Computed values

Crystal  System  Method  Remark  Result
the aqueous cleavage of the Ge-O bond of Ge(OH)F2-OSiH3 (a cluster model of SiGe's oxide) by F⁻  3 further explicit waters, etchant at 1 mol/L, associative path  LC-ωPBE-D3(BJ)/SMD//B3LYP-D4  this method missed its lab check; in ωB97M-V/SMD it lies below a neighboring minimum, so is no barrier from that side  Gibbs free energy change from the isolated reactants to the second transition state (hydrogen transfer) at 25 °C -9.7 kJ/mol; ΔG_TS4 relative to the sum of the isolated reactants (H transfer, T = 25 °C) -0.6 kJ/mol
cleavage of the scandium-nitrogen (Sc-N) bond of the ScN model cluster ScCl2(H2O)-NHSc(OH)2(H2O) by H2O2 in water, the O-O bond of H2O2 remaining whole  3 extra explicit H2O, [etchant] = 1 M, incoming ligand coordinates to the metal first  ωB97M-V/C-PCM//B3LYP-D4  this method missed its lab check; in ωB97M-V/SMD it lies below a neighboring minimum, so is no barrier from that side; includes the metal's uptake of water; the metal may hold too few waters; forms with a further bridge, which can be much lower, were left out  Gibbs free energy change from the isolated reactants to the second transition state (hydrogen transfer) at 25 °C -140.9 kJ/mol
neutral Si–N bond hydrolysis in SiF3–NHSi(CH3)3 (SiCN cluster model) in water  in neat water with 3 additional explicit waters, associative route  PBE0-D3(BJ)/SMD//B3LYP-D4  this method missed its lab check; in ωB97M-V/SMD it lies below a neighboring minimum, so is no barrier from that side  Gibbs free energy change from the isolated reactants to the second transition state (hydrogen transfer) at 25 °C 22.8 kJ/mol; ΔG(separated reactants → H-transfer TS3) at 25 °C 15.6 kJ/mol
aqueous cleavage of the Si-O bond of Si(OH)3-OC(O)CH3 (a cluster model of deposited SiO2) by water  in neat water with 3 additional explicit waters, associative route  PBE0-D3(BJ)/SMD//B3LYP-D4  this method missed its lab check; no saddle was found, so a constrained structure stands in for it  G(TS2) − G(separated reactants) for Si–O bond breaking with H transfer at 25 °C 36.7 kJ/mol
aqueous cleavage of the Si-N bond of Si(SiH3)3-NHSiH3 (a cluster model of silicon-rich nitride) by acid hydrolysis with H3O⁺  3 additional explicit water molecules, 1 M etchant, associative mechanism  PBE0-D3(BJ)/SMD//B3LYP-D4  this method missed its lab check; in ωB97M-V/SMD it lies below a neighboring minimum, so is no barrier from that side  G(TS2) − G(separated reactants) for Si–N bond breaking with H transfer at 25 °C 31.5 kJ/mol
Si-O hydrolysis in Si(NH2)3-OSiH3 (SiON cluster model, aqueous, NH3-assisted)  3 additional explicit water molecules, 1 M etchant, associative mechanism  LC-ωPBE-D3(BJ)/SMD//B3LYP-D4  this method missed its lab check; in ωB97M-V/SMD it lies below a neighboring minimum, so is no barrier from that side  Gibbs free energy change from the isolated reactants to the second transition state (hydrogen transfer) at 25 °C 39.1 kJ/mol
neutral Si–Ge bond hydrolysis in SiH2(GeH3)–GeH3 (SiGe cluster model) in water  extra explicit H2O: 2, medium: pure water, mechanism: direct with no adduct  r2SCAN-D4/SMD//B3LYP-D4  this method missed its lab check; in ωB97M-V/SMD it lies below a neighboring minimum, so is no barrier from that side  G_rel of the 2nd TS (2 H transfers, T = 25 °C, zero at isolated reactants) 86.0 kJ/mol
the aqueous cleavage of the Sn-O bond of Sn(OH)3-OSn(OH)3 (a cluster model of SnO2) by H2O2 (keeping its O-O bond)  3 further explicit waters, etchant at 1 mol/L, a path on which the metal first binds the new group  r2SCAN-D4/SMD//B3LYP-D4  this method missed its lab check; in ωB97M-V/SMD it lies below a neighboring minimum, so is no barrier from that side; includes the metal's uptake of water; the metal may hold too few waters; forms with a further bridge, which can be much lower, were left out  Gibbs free energy change from the isolated reactants to the second transition state (hydrogen transfer) at 25 °C -98.4 kJ/mol